rev-vdW-DF2 predicts that solid-state Ti(C12H23P)2Cl4 whose C12H23P unit is written C1CCC(PC2CCCCC2)CC1 in SMILES (molecular crystal, space group P21/c, Z = 2 in the primitive cell) (remark: this method missed its lab check on differences between like compounds; this functional's sublimation energies depend on the pseudopotentials) has a subl. enthalpy (298 K) of 210.1 kJ mol⁻¹. rev-vdW-DF2 gives solid Ti(C4H12AsClN2)(NMe2)Cl3 (C4H12AsClN2 has SMILES CN(C)[As](Cl)N(C)C) (molecular crystal, space group P21/c, Z = 4 in the primitive cell) (remark: this method missed its lab check on differences between like compounds; this functional's sublimation energies depend on the pseudopotentials) a subl. enthalpy (298 K) of 126.3 kJ mol⁻¹.